Computed values

NbSiO4 [I41/amd] was studied in HSE06, where its formation energy equals -2.7 eV per atom. Within HSEsol, Bi4O7 [P-1] is found to have a formation energy of -1.1 eV per atom. Within r²SCAN, intermetallic MgAg4In [C2/m] is found to have a formation energy of -0.1 eV per atom. Within r2SCAN+rVV10, intermetallic LiRuIn2 [Fm-3m] is found to have a formation energy of -0.2 eV per atom. intermetallic Ba8La [I4/mmm] was studied in r²SCAN, where its formation energy equals 0.1 eV per atom. intermetallic Ca3Au2Bi2 [Cmmm] was studied in r2SCAN+rVV10, where its formation energy equals -0.9 eV per atom. Within r2SCAN+rVV10, intermetallic BaCu2Sn2 [C2/m] is found to have a formation energy of -0.4 eV per atom. Hf3C2N [Immm] was studied in PBEsol, where its formation energy equals -1.4 eV per atom. praseodymium ruthenium germanide (Pr3RuGe2) [Pnma] was studied in PBEsol, where its formation energy equals -0.6 eV per atom. Within r²SCAN, Ac4P3Se [Cmmm] is found to have a formation energy of -1.9 eV per atom. scheelite zirconium germanate was studied in r²SCAN, where its formation energy equals -2.8 eV per atom. Within r²SCAN, CaW2Al4 [I4/mmm] is found to have a formation energy of -0.2 eV per atom.